Calculated properties

a-InGaZnO4 (low density, 4.75 g/cc), O atom (bonded to 3 In and 1 Ga; 3.03 Å from the defect) at an O vacancy (charge +2; the missing O was bonded to 3 In and 1 Ga; nearest metals In at 2.4 Å, In at 2.6 Å, Ga at 2.7 Å, In at 3.0 Å and Zn at 3.6 Å); HSE06 on r²SCAN geometries (remark: such values missed their lab check; a learned potential made the glass; the structure isn't a minimum in HSE06; includes a lasting rearrangement of the glass; the sign means little, as η is near 1); electric quadrupole coupling constant C_Q of the O-17 nucleus: -3.05 MHz